Computed values

## TiNi$_{2}$Si$_{6}$ in No. 164, $\mathrm{Sc_{Ti}}$ center, 1/4 substitution
DFT (LDA) results
remark: doubtful: it includes the strain energy of another functional's geometry
substitution energy: -0.29 eV

## CaF2-type CoSi$_{2}$, $\mathrm{Nb_{Si}}$ center, 1/16 substitution
vdW-DF3-opt2 results
substitution energy: 0.51 eV